Simulation summary

DFT-PBE run on IrCo2Al(010) surface (Immm, No. 71), 8.2 Å film (remark: doubtful: it includes the strain energy of another functional's geometry) finished: surface energy per unit area = 1.84 J m⁻²
DFT-PBEsol run on MnCoSb4(110) surface (P2/m, No. 10), 8.6 Å film finished: surface energy per unit area = 0.88 J m⁻²
PBE+D4 run on CsCl(110) surface (Pm-3m, No. 221), 16.8 Å film finished: surface energy per unit area = 0.23 J m⁻²
DFT-PBEsol run on VO2(001) surface (Pnma, No. 62), 12.6 Å film finished: surface energy per unit area = 1.09 J m⁻²
rigid-ion Morse (force field) run on Sc2TiSiO7 (Cm), (010) surface, 13.1 Å film finished: surface energy per unit area = 1.51 J m⁻²
PET-MAD-S 1.6 (machine-learned potential) run on Zn2STe (R3m), (11-20) surface, 4.0 Å film finished: surface energy per unit area = 0.26 J m⁻²
DFT (LDA) run on zinc-blende CdTe (F-43m), (110) surface, 9.1 Å film finished: surface energy per unit area = 0.34 J m⁻²
PBE+D3 run on CdHgZn2S4(010) surface (Cm, No. 8), 5.9 Å film (remark: doubtful: it includes the strain energy of another functional's geometry) finished: surface energy per unit area = 0.49 J m⁻²